DFT results

At the r2SCAN+rVV10 level, the (100) surface plane of monoclinic ScBr2Cl (space group C2/m) shows a surface energy per unit area of 0.10 J/m^2.
At the r2SCAN+rVV10 level, the (111) surface plane of cubic Sc2CoNi (space group Fm-3m) shows a surface energy per unit area of 2.13 J/m^2.
At the r2SCAN+rVV10 level, the (01-18) surface plane of rhombohedral SnSb2Te4 (space group R-3m) shows a surface energy per unit area of 0.42 J/m^2.
According to r2SCAN+rVV10, the (100) surface plane of orthorhombic CdGa2GeAs4 (space group Pmn21) has a surface energy per unit area of 0.68 J/m^2.
At the r2SCAN+rVV10 level, the (221) surface plane of cubic Sn3S4 (space group Pm-3m) shows a surface energy per unit area of 0.11 J/m^2.
According to DFT-r2SCAN, the (20-21) surface plane of hexagonal yttrium orthoaluminate (space group P63/mmc) (remark: may be polar) has a surface energy per unit area of 1.12 J/m^2.
At the r2SCAN+U level, the (01-12) surface plane of rhombohedral CaCrTi(PO4)3 (space group R3c) shows a surface energy per unit area of 0.93 J/m^2.
At the DFT-r2SCAN level, the (112) surface plane of tetragonal TaNb3B4O16 (space group P-4m2) shows a surface energy per unit area of 1.00 J/m^2.
At the DFT-r2SCAN level, the (21-1) surface of LaSm2Th4N7 (space group P1) shows a surface energy per unit area of 1.15 J/m^2.
According to r2SCAN+rVV10, the (101) surface of BeSi2CN2 (space group I-4m2) (remark: may be polar) has a surface energy per unit area of 3.40 J/m^2.
According to DFT-PBEsol, the (110) surface plane of orthorhombic Ni3ZnAlGe5 (space group Immm) (no spin) has a surface energy per unit area of 1.12 J/m^2.
At the r2SCAN+rVV10 level, the (011) surface plane of orthorhombic Ag2Ti2VO6(PO4) (space group Pna21) (remark: perhaps lowered by a distortion) shows a surface energy per unit area of 0.87 J/m^2.
According to DFT-r2SCAN, the (100) surface plane of tetragonal Nb2CoB2 (space group P4/mbm) has a surface energy per unit area of 3.26 J/m^2.
According to DFT-r2SCAN, the (110) surface plane of orthorhombic Cs4GaAlSb4 (space group Pnma) has a surface energy per unit area of 0.25 J/m^2.
According to DFT-r2SCAN, the (010) surface plane of monoclinic Ti2MoC2 (space group C2/m) has a surface energy per unit area of 1.93 J/m^2.
According to DFT-r2SCAN, the (10-14) surface plane of rhombohedral Mg2SeS (space group R-3m) has a surface energy per unit area of 0.43 J/m^2.
According to r2SCAN+rVV10, the (111) surface plane of cubic Ti6PbTe (space group Pm-3) has a surface energy per unit area of 1.63 J/m^2.
According to r2SCAN+rVV10, the (01-15) surface plane of rhombohedral SiSF8 (space group R3m) has a surface energy per unit area of 0.11 J/m^2.
At the r2SCAN+rVV10 level, the (101) surface plane of triclinic (C2H6)(CH4)(HCl)2(PCl2F) (space group P1) shows a surface energy per unit area of 0.11 J/m^2.
At the r2SCAN+rVV10 level, the (001) surface plane of monoclinic Hg3Te2I2 (space group C2) shows a surface energy per unit area of 0.22 J/m^2.
According to DFT-r2SCAN, the (110) surface plane of tetragonal La2NdGa3Al2O12 (space group I41/acd) (remark: perhaps lowered by a distortion) has a surface energy per unit area of 1.76 J/m^2.
According to r2SCAN+D4, the (10-11) surface of alpha-Zr (space group P63/mmc) has a surface energy per unit area of 1.80 J/m^2. In experiments on Zr (α (hcp), P63/mmc), the mean surface energy is 1.9 J/m².
At the DFT-PBEsol level, the (111) surface of V2CrFe (space group Fm-3m) (no spin) shows a surface energy per unit area of 3.68 J/m^2.
According to DFT-r2SCAN, the (100) surface plane of cubic GaSn7 (space group P-43m) (remark: perhaps lowered by a distortion) has a surface energy per unit area of 0.63 J/m^2.